First-principles data

At the HSE06 hybrid DFT level, fluorine at an interstitial site in monoclinic diarsenic tritelluride (remark: this charge state isn't settled) shows a distance from the F atom to its nearest neighbour, As (charge +1) of 1.83 Å and a distance from the F atom to its nearest neighbour, Te (charge -1) of 2.56 Å.